Formula  Symmetry  Case  Method  Remark  Surface energy σ [J m-2]
CmCl3(0001) surface  P63/m  4.1 Å film  HISS  doubtful: it includes the strain energy of another functional's geometry  0.06